Computed values

Task: estimate the HSE06 hybrid DFT result for an O vacancy with added H and F near the interface of amorphous HfO2 on amorphous InGa3Zn2O8 (0.7 Å into the a-InGa3Zn2O8 from interface 1) (remark: one site in one model; one charge is only metastable; the glass itself may hold the carrier; the passivant doesn't stay bonded at the defect; this method missed its lab check).
Answer: (+2/0) charge transition level above the VBM of amorphous InGa3Zn2O8 3.16 eV

Task: estimate the TASK result for interstitial O near the interface of amorphous Al2O3 on amorphous InGa3Zn2O8 (0.9 Å into the amorphous InGa3Zn2O8 from interface 2, bonded to 1 Al + 1 Ga + 1 O at charge +2, bonded to 1 Ga + 1 In + 1 Zn at charge -2) (remark: one site in one model; a metastable level in HSE06; the glass itself may hold the carrier; includes a wider rearrangement of the stack; the defect moves or rebonds away from this site; not converged with the cell's size; its depth differs with its charge; the same calculation in HSE06 missed its lab check).
Answer: (0/-1) charge transition level above the VBM of amorphous InGa3Zn2O8 0.44 eV and (-1/-2) charge transition level above the VBM of amorphous InGa3Zn2O8 0.46 eV